Calculated properties

ωB97M-V//ωB97X-D3(BJ) predicts that the gas-phase dissociative electron attachment e⁻ + Cu(acac)(PF3) → Cu(acac)⁻ + PF3 (acac: acetylacetonato) (remark: not checked against measurements) has a thermodynamic threshold energy at 0 K of 1.03 eV.
ωB97M-V//ωB97X-D3(BJ) predicts that dissociative electron ionisation of an isolated ReO₂ molecule into ReO⁺, atomic oxygen and 2 outgoing electrons (remark: not checked against measurements; a ground state's spin is unsure) has a thermodynamic threshold energy at 0 K of 15.16 eV.
r²SCAN-D4//ωB97X-D3(BJ) predicts that the gas-phase electron-impact dissociative ionization C₂HF + e⁻ → F⁺ + C₂H + 2e⁻ (parent molecule: fluoroacetylene) has a thermodynamic threshold energy at 0 K of 23.07 eV.
PBE0-D3(BJ)//ωB97X-D3(BJ) predicts that the gas-phase dissociative ionization e⁻ + Ni(CO)3(CNMe) → Ni(CO)3 + CNMe⁺ + 2 e⁻ (CNMe: methyl isocyanide) (remark: not checked against measurements) has a thermodynamic threshold energy at 0 K of 12.45 eV.
r²SCAN-D4//ωB97X-D3(BJ) gives the gas-phase ion-pair formation e⁻ + Mo(NtBu)Cl2 → MoCl2⁻ + NtBu⁺ (rearranged) + e⁻ (remark: not checked against measurements) a thermodynamic threshold energy at 0 K of 8.42 eV.
CCSD(T)//ωB97X-D3(BJ) predicts that the gas-phase dissociative ionization e⁻ + InMe2(iPr) → InMe2 + iPr⁺ + 2 e⁻ (remark: not checked against measurements) has a thermodynamic threshold energy at 0 K of 9.77 eV.
B2GP-PLYP-D3(BJ)//ωB97X-D3(BJ) gives the gas-phase dissociative ionization e⁻ + ZrCl2(OtBu) → ZrCl2 + OtBu⁺ (rearranged) + 2 e⁻ (remark: not checked against measurements) a thermodynamic threshold energy at 0 K of 11.37 eV.
r²SCAN-D4//ωB97X-D3(BJ) predicts that the gas-phase dissociative electron attachment e⁻ + SiF2(NH2)2 → SiF(NH2)2 + F⁻ (remark: not checked against measurements) has a thermodynamic threshold energy at 0 K of 3.60 eV.